Computed values

With PW6B95-D3(BJ)//ωB97X-D3(BJ), we obtain for the product complex of the gas-phase abstraction AlH(CH3)2 + O → Al(CH3)2 + OH (triplet) (remark: not checked against measurements) a relative enthalpy at 298 K (vs. separated reactants) of -284.7 kJ mol⁻¹.
With ωB97M-V//ωB97X-D3(BJ), we obtain for a gas-phase ligand-exchange intermediate (reactants MoOCl3 + BH3, products MoH(O)Cl2 + BH2Cl) (doublet, with both the old and the new bonds) (remark: not checked against measurements) a relative enthalpy at 298 K (vs. separated reactants) of -98.2 kJ mol⁻¹.
With ωB97M-V//ωB97X-D3(BJ), we obtain for the gas-phase RhCl(CO)2···AlH(CH3)2 adduct formed prior to ligand exchange to RhH(CO)2 and Al(CH3)2Cl (singlet spin state) (remark: not checked against measurements) a relative enthalpy at 298 K (vs. separated reactants) of -168.7 kJ mol⁻¹.
With ωB97M-V//ωB97X-D3(BJ) (ωB97X-V for some structures), we obtain for an intermediate of the gas-phase ligand exchange WCl5 + AlH3 → WHCl4 + AlH2Cl (doublet, with both the old and the new bonds, off the path) (remark: not checked against measurements; strong spin-orbit coupling is left out) a relative enthalpy at 298 K (vs. separated reactants) of -145.6 kJ mol⁻¹.
Calculations on the gas-phase GaF3···SiH2Cl2 adduct formed prior to ligand exchange to GaHF2 and SiHCl2F (singlet spin state) with PW6B95-D3(BJ)//ωB97X-D3(BJ) (remark: not checked against measurements) yield a relative enthalpy at 298 K (vs. separated reactants) of -54.5 kJ mol⁻¹.
With r²SCAN-D4//ωB97X-D3(BJ), we obtain for the reactant complex (RC) of the protolysis SiH3N(CH3)2(g) + HCOOH(g) → SiH3OCHO(g) + HN(CH3)2(g) (singlet spin state) (remark: not checked against measurements) a relative enthalpy at 298 K (vs. separated reactants) of -43.7 kJ mol⁻¹.
With PBE0-D3(BJ)//ωB97X-D3(BJ), we obtain for the product complex for the gas-phase abstraction reaction NbBr5 + SiCl3 → NbBr4 + SiBrCl3 (doublet spin state) (remark: not checked against measurements) a relative enthalpy at 298 K (vs. separated reactants) of -151.8 kJ mol⁻¹.
With ωB97M-V//ωB97X-D3(BJ), we obtain for an intermediate in the gas-phase oxidative addition of H2 to RuCl2(CO)2 to give RuH2Cl2(CO)2 (S = 0, new bonds formed and old bonds not yet broken) (remark: not checked against measurements) a relative enthalpy at 298 K (vs. separated reactants) of -34.1 kJ mol⁻¹.
Calculations on the post-reactive complex for MoI4 + AlH3 → MoHI3 + AlH2I (ligand exchange, gas phase) (spin triplet) with PW6B95-D3(BJ)//ωB97X-D3(BJ) (remark: not checked against measurements) yield a relative enthalpy at 298 K (vs. separated reactants) of -131.4 kJ mol⁻¹.
With r²SCAN-D4//ωB97X-D3(BJ), we obtain for a gas-phase ligand-exchange intermediate (reactants TaF5 + BCl3, products TaClF4 + BCl2F) (S = 0, new bonds formed and old bonds not yet broken) (remark: not checked against measurements) a relative enthalpy at 298 K (vs. separated reactants) of -25.9 kJ mol⁻¹.
Calculations on the reactant complex of the gas-phase reaction Mo(cyclo[CH2CHCHCHCHCHCH])(CO)2 + Si(OH)2(OSiH3)2 → MoH(cyclo[CH2CHCHCHCHCHCH])(OSi(OH)(OSiH3)2)(CO)2 (singlet; second reactant: a molecular model of a geminal silanol; surface modeled: silica) with r²SCAN-D4//ωB97X-D3(BJ) (remark: not checked against measurements) yield a relative enthalpy at 298 K (vs. separated reactants) of -118.0 kJ mol⁻¹.
Calculations on the reactant complex of the gas-phase abstraction Ir(EtCp)(chd) + CH3 → Ir(cyclo[C(CHCH3)CHCHCHCH])(chd) + CH4 (doublet; chd: 1,3-cyclohexadiene) with r²SCAN-D4//ωB97X-D3(BJ) (remark: not checked against measurements) yield a relative enthalpy at 298 K (vs. separated reactants) of -4.0 kJ mol⁻¹.
With PBE0-D3(BJ)//ωB97X-D3(BJ), we obtain for the reactant complex of the gas-phase reaction Si(OCH3)3(CH2CH2CH3) + Si(OH)(CH3)(OSiH3)2 → Si(CH3)(OSiH3)2(OSi(OCH3)2(CH2CH2CH3)) + CH3OH (singlet; second reactant: a molecular model of a silanol beside a methyl; surface modeled: a low-k organosilicate) (remark: not checked against measurements) a relative enthalpy at 298 K (vs. separated reactants) of -47.8 kJ mol⁻¹.
With PBE0-D3(BJ)//ωB97X-D3(BJ), we obtain for an intermediate of the gas-phase ligand exchange Ir(MeCp)(chd) + AlCl3 → Ir(chd)Cl + Al(MeCp)Cl2 (singlet, with both the old and the new bonds; chd: 1,3-cyclohexadiene) (remark: not checked against measurements) a relative enthalpy at 298 K (vs. separated reactants) of -17.2 kJ mol⁻¹.
With PW6B95-D3(BJ)//ωB97X-D3(BJ), we obtain for the reactant complex of the gas-phase abstraction Ru(PhEt)(chd) + OH → Ru(cyclo[C(CH2CH2)CHCHCHCHCH])(chd) + H2O (doublet; PhEt: ethylbenzene, chd: 1,3-cyclohexadiene) (remark: not checked against measurements) a relative enthalpy at 298 K (vs. separated reactants) of -127.7 kJ mol⁻¹.
Calculations on an intermediate of the gas-phase ligand exchange Co(tmeda)Cl2 + AlH3 → CoH(tmeda)Cl + AlH2Cl (quartet, with both the old and the new bonds; tmeda: tetramethylethylenediamine) with r²SCAN-D4//ωB97X-D3(BJ) (remark: not checked against measurements) yield a relative enthalpy at 298 K (vs. separated reactants) of -126.9 kJ mol⁻¹.
With PW6B95-D3(BJ)//ωB97X-D3(BJ), we obtain for the gas-phase ScCl3···AlH(CH3)2 adduct formed prior to ligand exchange to ScHCl2 and Al(CH3)2Cl (singlet spin state) (remark: not checked against measurements) a relative enthalpy at 298 K (vs. separated reactants) of -140.8 kJ mol⁻¹.
Calculations on an intermediate in the gas-phase protonolysis reaction TaBr5 + N2H4 → Ta(NH2NH)Br4 + HBr (singlet PES, new Ta–N bond alongside the initial H–N bond, without any other reacting bonds) with PW6B95-D3(BJ)//ωB97X-D3(BJ) (remark: not checked against measurements) yield a relative enthalpy at 298 K (vs. separated reactants) of -43.4 kJ mol⁻¹.
Calculations on the product complex of the gas-phase ligand exchange TaF5 + Al(N(CH3)2)3 → Ta(N(CH3)2)F4 + Al(N(CH3)2)2F (singlet) with PW6B95-D3(BJ)//ωB97X-D3(BJ) (remark: not checked against measurements) yield a relative enthalpy at 298 K (vs. separated reactants) of -246.0 kJ mol⁻¹.
With PBE0-D3(BJ)//ωB97X-D3(BJ), we obtain for the reactant complex of the gas-phase reaction MoCp2 + SiH3OH → MoH(OSiH3)Cp2 (triplet; second reactant: a molecular model of a lone silanol, in its smallest model; surface modeled: silica) (remark: not checked against measurements) a relative enthalpy at 298 K (vs. separated reactants) of -29.7 kJ mol⁻¹.
Calculations on a gas-phase ligand-exchange intermediate (reactants WF6 + BCl3, products WClF5 + BCl2F) (S = 0, new bonds formed and old bonds not yet broken) with PBE0-D3(BJ)//ωB97X-D3(BJ) (remark: not checked against measurements) yield a relative enthalpy at 298 K (vs. separated reactants) of 60.7 kJ mol⁻¹.
Calculations on the reactant complex of the gas-phase reaction Ru(C2H5)Cp(CO) + Si(OOH)(OSiH3)3 → RuH(OOSi(OSiH3)3)(C2H5)Cp(CO) (singlet; second reactant: a molecular model of a hydroperoxide; surface modeled: silica) with PW6B95-D3(BJ)//ωB97X-D3(BJ) (remark: not checked against measurements) yield a relative enthalpy at 298 K (vs. separated reactants) of -49.1 kJ mol⁻¹.
Calculations on the reactant complex of the gas-phase abstraction Rh(acac)(cod) + OH → Rh(CH3C(O)CHC(CH2)O)(cod) + H2O (doublet; acac: acetylacetonate, cod: 1,5-cyclooctadiene) with PW6B95-D3(BJ)//ωB97X-D3(BJ) (remark: not checked against measurements) yield a relative enthalpy at 298 K (vs. separated reactants) of -131.3 kJ mol⁻¹.
With r²SCAN-D4//ωB97X-D3(BJ), we obtain for the product complex of the gas-phase silylation Hf(N(CH3)2)4 + SiH4 → Hf(N(CH3)2)3(SiH3) + HN(CH3)2 (singlet spin state) (remark: not checked against measurements) a relative enthalpy at 298 K (vs. separated reactants) of 17.9 kJ mol⁻¹.
With r²SCAN-D4//ωB97X-D3(BJ), we obtain for the gas-phase Rh(CH2CHCH2)(CO)2···Al(CH3)3 adduct formed prior to ligand exchange to Rh(CH3)(CO)2 and Al(CH2CHCH2)(CH3)2 (singlet spin state) (remark: not checked against measurements) a relative enthalpy at 298 K (vs. separated reactants) of -57.2 kJ mol⁻¹.
Calculations on the pre-reactive complex for the oxidative addition reaction RhCl(PF3) + HCl → RhHCl2(PF3) in the gas phase (spin triplet) with PBE0-D3(BJ)//ωB97X-D3(BJ) (remark: not checked against measurements) yield a relative enthalpy at 298 K (vs. separated reactants) of -44.6 kJ mol⁻¹.
With ωB97M-V//ωB97X-D3(BJ), we obtain for the reactant complex of the gas-phase reaction HfCpCl3 + Si(NH2)(OSiH3)3 → Hf(NHSi(OSiH3)3)Cl3 + CpH (singlet; second reactant: a molecular model of an amino group on oxide; surface modeled: silicon oxynitride) (remark: not checked against measurements) a relative enthalpy at 298 K (vs. separated reactants) of -99.4 kJ mol⁻¹.
With PBE0-D3(BJ)//ωB97X-D3(BJ), we obtain for the reactant complex of the gas-phase reaction Ru(chd)(CO)2 + Si(NH2)(OSiH3)3 → RuH(NHSi(OSiH3)3)(chd)(CO)2 (singlet; second reactant: a molecular model of an amino group on oxide; surface modeled: silicon oxynitride; chd: 1,3-cyclohexadiene) (remark: not checked against measurements) a relative enthalpy at 298 K (vs. separated reactants) of -130.1 kJ mol⁻¹.
Calculations on the pre-reactive complex for the oxidative addition reaction W(CO)5 + NH3 → WH(NH2)(CO)5 in the gas phase (singlet spin state) with r²SCAN-D4//ωB97X-D3(BJ) (remark: not checked against measurements) yield a relative enthalpy at 298 K (vs. separated reactants) of -136.7 kJ mol⁻¹.
Calculations on the reactant complex of the gas-phase reaction Mo(cyclo[CH2CHCHCHCHCHCH])(CO)2 + SiF(OH)(OSiH3)2 → MoH(cyclo[CH2CHCHCHCHCHCH])(OSiF(OSiH3)2)(CO)2 (singlet; second reactant: a molecular model of a silanol beside a fluoride; surface modeled: silica) with PW6B95-D3(BJ)//ωB97X-D3(BJ) (remark: not checked against measurements) yield a relative enthalpy at 298 K (vs. separated reactants) of -94.7 kJ mol⁻¹.
Calculations on the product complex of the gas-phase ligand exchange Pt(acac)2 + AlH3 → PtH(acac) + AlH2(acac) (singlet; acac: acetylacetonate) with ωB97M-V//ωB97X-D3(BJ) (remark: not checked against measurements) yield a relative enthalpy at 298 K (vs. separated reactants) of -191.9 kJ mol⁻¹.
Calculations on the product complex of the gas-phase reaction Ru(EtCp)(dmpd) + Si(NH2)4 → Ru(NHSi(NH2)3)(dmpd) + EtCpH (singlet; second reactant: a molecular model of an amino group; surface modeled: silicon nitride; EtCpH: 1-ethylcyclopentadiene, dmpd: 2,4-dimethylpentadienyl) with PBE0-D3(BJ)//ωB97X-D3(BJ) (remark: not checked against measurements) yield a relative enthalpy at 298 K (vs. separated reactants) of 117.3 kJ mol⁻¹.